When the (10-10) Hf3N surface (space group R-3c, No. 167) is calculated with DFT-r2SCAN, the electron work function is 3.2 eV.
We ran DFT-r2SCAN on the (130) ThRhCd2 surface (space group Cmcm, No. 63) and found that its electron work function is 3.9 eV.
Experimentally, ZrAl3 (phase not stated) has a work function of 3.31 eV (1400 K, approximate). We ran DFT-r2SCAN on the (112) D023 ZrAl3 surface (space group I4/mmm, No. 139) and found that its electron work function is 4.1 eV.
We ran DFT-r2SCAN on the (10-14) CaGdO2 surface (space group R-3m, No. 166) and found that its electron work function is 2.9 eV.
When the (116) TiAl2 surface (space group I41/amd, No. 141) is calculated with DFT-r2SCAN, the electron work function is 4.5 eV.
When the (10-10) TiCrC2 surface (space group P63/mmc, No. 194) is calculated with DFT-r2SCAN, the electron work function is 4.2 eV.
When the (310) MnAuSn surface (space group F-43m, No. 216) is calculated with DFT-r2SCAN, the electron work function is 4.4 eV.
We ran DFT-r2SCAN on the (310) surface of Ti4NbC4 (space group I4/m) and found that its electron work function is 4.0 eV.
When the (021) Zr3GeSi surface (space group Cmmm, No. 65) is calculated with DFT-r2SCAN, the electron work function is 4.1 eV.
When the (021) Sr2LaCu4O8 surface (space group Cmmm, No. 65) is calculated with DFT-r2SCAN, the electron work function is 4.0 eV.
We ran DFT-r2SCAN on the (111) CsCl-type YbPd surface and found that its electron work function is 3.2 eV.
We ran r²SCAN+rVV10 on the (001) HgIn4Te3 surface (space group C2/m, No. 12) and found that its electron work function is 4.2 eV.
We ran DFT-r2SCAN on the (10-13) Fe2Co3Al surface (space group P-3m1, No. 164) and found that its electron work function is 4.6 eV.
When the (11-26) surface of Sb2AsTe (space group R-3m) is calculated with r²SCAN+rVV10, the electron work function is 4.4 eV.
When the (012) Ca2AgSi3 surface (space group Fmmm, No. 69) is calculated with DFT-r2SCAN, the electron work function is 3.8 eV.
We ran DFT-r2SCAN on the (011) Cu7S4 surface (space group Pnma, No. 62) and found that its electron work function is 5.1 eV.
When the (010) Hf3InN surface (space group Cmcm, No. 63) is calculated with DFT-r2SCAN, the electron work function is 4.8 eV.
We ran DFT-r2SCAN on the (112) NbCuSi surface (space group P4/nmm, No. 129) and found that its electron work function is 4.5 eV.
When the (110) Hf2N surface (space group P42/mnm, No. 136) is calculated with DFT-r2SCAN, the electron work function is 3.6 eV.
When the (102) Cu3GaTe4 surface (space group I-42m, No. 121) is calculated with r²SCAN+rVV10, the electron work function is 5.3 eV.
We ran DFT-r2SCAN on the (110) Mn5As4 surface (space group Cmc21, No. 36) and found that its electron work function is 4.8 eV.
We ran DFT-r2SCAN on the (01-12) HfTi2C3 surface (space group P-3m1, No. 164) and found that its electron work function is 4.4 eV.
We ran DFT-r2SCAN on the (170) Mo2B3 surface (space group Cmcm, No. 63) and found that its electron work function is 4.8 eV.
We ran DFT-r2SCAN on the (130) SmTi4N6 surface (space group Cmcm, No. 63) and found that its electron work function is 2.8 eV.